DFT results

| Compound | Space group | Functional | Remark | Result | experimental value |
|---|---|---|---|---|---|
| Th2N2Te | I4/mmm | r2SCAN+rVV10 | - | density 9.42 g/cm³; energy above competing phases -360 meV/atom; cohesive energy 7.11 eV/atom | density 9.44 g/cm³ (U2N2Sb type, X-ray density, X-ray diffraction) |
| PrNiP | P6₃/mmc, #194 | DFT-r2SCAN | 4f moments left out | net moment 0.00 μB per atom | - |
| Cl\|Si3\|NC at +1.5% strain with 16×10¹² holes per cm² | - | VASP (PBE, rigid bands) | - | Stark shift of the gap -9 meV; gate voltage -2.37 V; capacitance-equivalent thickness 1.59 nm | - |
| ThScGe4 | Amm2 | DFT-r2SCAN | - | energy of formation -0.60 eV per atom | - |
| mercuric fluoride | P3̄m1, #164 | r2SCAN+rVV10 | - | energy of formation -1.56 eV per atom | HgF2 (Fm-3m): formation enthalpy -105 kcal/mol (298 K) |
| Th2Pt2In | P4/mbm | DFT-PBE | - | net moment 0.00 μB per atom | - |
| Cs₂SiTe₃ | C2/m, #12 | DFT-r2SCAN | - | density 4.06 g/cm³; energy above competing phases -7 meV/atom; cohesive energy 3.00 eV/atom | - |
| lithium chlorate | C2/m, #12 | DFT-HSE06 | - | computed least direct gap 7.51 eV | - |